Simulation summary

| compound | system | theory | remark | result |
|---|---|---|---|---|
| the reaction BH* → B* + H* on Mo(110) precovered with 10.7 F per nm² | 1.12 nm² cell | harmonic transition-state theory on r2SCAN+rVV10//rev-vdW-DF2 | the same calculation in rev-vdW-DF2 missed its lab check on clean surfaces' barriers; the layer rearranges into a higher form than its reference, and a lower one may exist; the layer has a lower arrangement that the search missed; the barrier may be too high, as the path starts above the reactants' lowest state | 200 °C forward rate constant, log10(k/s⁻¹) 5.2; 300 °C forward rate constant, log10(k/s⁻¹) 6.5; 400 °C forward rate constant, log10(k/s⁻¹) 7.4 |
| the reaction SiF(CH3)3* → Si(CH3)3* + F* on Ir(111) | - | harmonic transition-state theory on r2SCAN+rVV10//rev-vdW-DF2 | the same calculation in rev-vdW-DF2 missed its lab check on barriers | 200 °C forward rate constant, log10(k/s⁻¹) 0.3; 300 °C forward rate constant, log10(k/s⁻¹) 2.3; 400 °C forward rate constant, log10(k/s⁻¹) 3.7; log10(k<sub>rev</sub>/s⁻¹) at 300 °C, per site at unit coverages 8.3; log10 of the reactive sticking coefficient at 300 °C -8.3 |
| the reaction COOH* → CO2* + H* on Al-terminated Al3Ta(110) | - | harmonic transition-state theory on rev-vdW-DF2 | this method missed its lab check on barriers; further bonds break past the saddle | 200 °C forward rate constant, log10(k/s⁻¹) 5.2; 300 °C forward rate constant, log10(k/s⁻¹) 6.4; 400 °C forward rate constant, log10(k/s⁻¹) 7.4; log10(k<sub>rev</sub>/s⁻¹) at 300 °C, per site at unit coverages 4.5 |
| loss of one F atom from adsorbed SiFCH3 to the Co/Si-terminated CoSi(100) surface, leaving SiCH3* and F* | - | harmonic transition-state theory on optB88-vdW//rev-vdW-DF2 | the same calculation in rev-vdW-DF2 missed its lab check on barriers | 200 °C forward rate constant, log10(k/s⁻¹) 5.6; 300 °C forward rate constant, log10(k/s⁻¹) 6.6; 400 °C forward rate constant, log10(k/s⁻¹) 7.3; log10(k<sub>rev</sub>/s⁻¹) at 300 °C, per site at unit coverages 10.4 |
| the reaction SiBr2N(CH3)2* → N(CH3)2* + SiBr2* on Si-terminated C54-TiSi2(111) | - | harmonic transition-state theory on rev-vdW-DF2 | this method missed its lab check on barriers | 200 °C forward rate constant, log10(k/s⁻¹) 7.0; 300 °C forward rate constant, log10(k/s⁻¹) 8.2; 400 °C forward rate constant, log10(k/s⁻¹) 9.0; log10(k<sub>rev</sub>/s⁻¹) at 300 °C, per site at unit coverages 10.4 |
| elementary step MoO(OH)* + * → MoO* + OH* on Si-terminated Mo<sub>5</sub>Si<sub>3</sub>(110) | - | harmonic transition-state theory on rev-vdW-DF2 | this method missed its lab check on barriers; only an estimate, as no saddle converged | 200 °C forward rate constant, log10(k/s⁻¹) 7.8; 300 °C forward rate constant, log10(k/s⁻¹) 8.6; 400 °C forward rate constant, log10(k/s⁻¹) 9.2; log10(k<sub>rev</sub>/s⁻¹) at 300 °C, per site at unit coverages 11.0 |
| the reaction HCl* + O* → OH* + Cl* on Si-terminated tetragonal WSi2(112) | - | harmonic transition-state theory on r2SCAN+rVV10//rev-vdW-DF2 | the same calculation in rev-vdW-DF2 missed its lab check on barriers; the surface itself rearranges; a lower minimum lies just before the saddle | log10 of the forward rate constant in s⁻¹ at 200 °C, per site at unit coverages 12.0; log10 of the forward rate constant in s⁻¹ at 300 °C, per site at unit coverages 11.9; log10 of the forward rate constant in s⁻¹ at 400 °C, per site at unit coverages 11.8 |
| B2_ad → 2 B_ad on Ru(0001) | - | harmonic transition-state theory on r2SCAN+rVV10//rev-vdW-DF2 | the same calculation in rev-vdW-DF2 missed its lab check on barriers | 200 °C forward rate constant, log10(k/s⁻¹) 6.1; 300 °C forward rate constant, log10(k/s⁻¹) 7.3; 400 °C forward rate constant, log10(k/s⁻¹) 8.2; log10(k<sub>rev</sub>/s⁻¹) at 300 °C, per site at unit coverages 7.3 |